adsorbed CCHCHCHCCC on Al/Ni-terminated NiAl(110) by RPBE//rev-vdW-DF2 (remark: the same calculation in rev-vdW-DF2 missed its lab check) → formation energy (against CH4(g) and H2(g)) 12.29 eV
planar-constrained hexagonal h-GaN with 8.33% of the cations replaced by La, epitaxially strained to the (0001) plane of the wurtzite phase at +2% biaxial strain, single Ga44La4N48 SQS by r2SCAN+rVV10 → mean Bader charge of Ga 1.67 e, mean Bader charge of La 1.85 e, mean Bader charge of N -1.69 e